DFT results

TPSS gives fergusonite lanthanum niobate (remark: doubtful: it includes the strain energy of another functional's geometry) a ΔE_f of -3.05 eV atom⁻¹.
DFT-PBEsol predicts that rhenium on the tungsten site in cubic tungstic oxide (WO3) in Pm-3m, no. 221 (substituted fraction x = 1/8) (remark: doubtful) has a substitution energy E_sub of 1.56 eV.
DFT-HSE06 predicts that the orthorhombic calcium platinum phosphide Ca2PtP (010) surface in Amm2, no. 38 (4.3-Å-thick slab) has a WF of 2.06 eV.
DFT-r2SCAN gives a neutral As vacancy (site 2 of 3) in GaAl5As3Sb3 in Pm (24-atom cell) a highest spin magnetic moment among all atomic sites of 0.111 μ_B.
DFT-PBEsol gives mercury on the aluminum site in tetragonal intermetallic RuAl2 in I4/mmm, no. 139 (substituted fraction x = 1/18) (remark: doubtful) a substitution energy E_sub of 2.13 eV.
v2-sregTM gives phosphorus on the arsenic site in hexagonal As3GeRh6Sr in P-6m2, no. 187 (substituted fraction x = 1/9) an electronic DOS in a window of about ±0.4 eV centered on the Fermi energy of 0.468 states/eV per atom.
SevenNet-0 (machine-learned potential) gives rhombohedral ClF6Na3Sn2 in R-3c, no. 167 a ΔE_f of -2.37 eV atom⁻¹.
r2SCAN+rVV10 predicts that cubic gallium nickel antimonide Ga15NiSb16 in I-43m, no. 217 (remark: doubtful: the moment doesn't fit the electron count, so bands are partly filled on this k-mesh) has a highest spin magnetic moment among all atomic sites of 0.881 μ_B.
DFT-HSE06 predicts that C substituting for N (next to 2 Al, 1 Ga and 1 In) in InGaAl3N5 in Cm (1 in 15) (remark: doubtful: it includes the strain energy of another functional's geometry) has a substitution energy E_sub of 4.10 eV.
DFT-r2SCAN predicts that thallium on the aluminum site in cubic iron aluminum silicide Fe2Al3Si in Fd-3m, no. 227 (substituted fraction x = 1/12) has a substitution energy E_sub of 2.40 eV.
DFT (LDA) predicts that Cs2KRbAs6 in Fmm2 (remark: doubtful: the cell and its end members may not have kept one structure) has a mixing enthalpy with respect to Fmmm CsRbAs3 and Fmmm CsKAs3 of 2.423 meV atom⁻¹.
HSE06+D3(BJ) predicts that orthorhombic ordered InSe0.75S0.25 in Imm2, no. 44 has a theoretical largest energy gap near the Fermi level of 1.275 eV and a theoretical HOMO-LUMO energy gap ΔE_HL of 1.275 eV.
RPA@r2SCAN predicts that cubic ordered KTa0.5Nb0.5O3 in Fm-3m, no. 225 has a mixing enthalpy with respect to Pm-3m KTaO3 and Pm-3m KNbO3 of -1.208 meV atom⁻¹.
optB88-vdW gives cubic yttrium aluminum nitride Y3AlN in Pm-3m, no. 221 an electronic DOS in a window of about ±0.4 eV centered on the Fermi energy of 0.386 states/eV per atom.
r2SCAN-L predicts that monoclinic intermetallic Sr2Mg2GaSn in P2_1/m, no. 11 (remark: doubtful: it includes the strain energy of another functional's geometry) has a ΔE_f of -0.49 eV atom⁻¹.
DFT (LDA) gives the monoclinic tantalum tin oxide Ta2SnO6 (110) surface in C2/m, no. 12 (14.1-Å-thick slab) an electron affinity of 3.32 eV.